Calculated properties

| Compound | Case | Theory | Remark | Change in Gibbs energy on reaction at 25 °C [kJ/mol] |
|---|---|---|---|---|
| aqueous-phase reaction between SiF$_2$(OH)(CH$_3$) and H$_3$PO$_4$ giving SiF$_2$(OH)(OP(O)(OH)$_2$) and CH$_4$ | purely implicit solvation in pure water, undissociated molecules at 1 M | PBE0-D3(BJ)/SMD//B3LYP-D4 | checked against only a few measurements | -61.8 |
| reaction H2O + Hf(OH)3(NHHfF3) → Hf(OH)3(NH2) + HfF3(OH) in aqueous solution | purely implicit solvation in pure water, undissociated molecules at 1 M | PBE0-D3(BJ)/SMD//B3LYP-D4 | checked against only a few measurements | -54.1 |